[DFT-HSE06] diamond cubic Si (space group Fd-3m), Au on Si's site next to interstitial F, charge -1, spin 1/2, about Cs symmetry, nucleus: Si with 4 Si at 2.36 Å, 3.8 Å from the atom with the most spin, mean of 2 alike (remark: sensitive to the k-mesh; rough, as it's sensitive to the k-mesh; the isotropic part lacks core polarization): ²⁹Si A-tensor principal component of least magnitude = -16.3 MHz, intermediate-magnitude principal value of the ²⁹Si hyperfine tensor = -16.8 MHz, largest-magnitude principal value of the ²⁹Si hyperfine tensor = -23.7 MHz